Computed values

- amorphous InGaZnO4 quenched at 270 K/ps, In atom (bonded to 6 O; 3.56 Å from the defect) at interstitial H (charge -1; as H on metal; nearest metals Zn at 1.7 Å, In at 1.8 Å, Zn at 2.9 Å, Ga at 3.2 Å and In at 3.4 Å): HSE06 on r2SCAN geometries (remark: such values missed their lab check, which had only other elements; a learned potential made the glass; usually not the lowest form at this charge; includes a lasting rearrangement of the glass; the sign means little, as η is near 1) ¹¹⁵In quadrupole coupling C_Q (eQV_zz/h) -187 MHz